Calculated properties

Task: estimate the r2SCAN+D3(BJ) result for Zr5SSe9 (Cm, #8).
Answer: atomic volume 25.3 Å³/atom

Task: estimate the rev-vdW-DF2 result for CdPbS2 (C2/m, #12).
Answer: atomic volume 24.1 Å³/atom

Q: What does PET-OMat-S (machine-learned potential) give for BaZn (Pm-3m, #221)?
A: The atomic volume is 35.1 Å³/atom.

Task: estimate the DFT (PBEsol) result for Si2GeO6 (C2, #5).
Answer: atomic volume 13.1 Å³/atom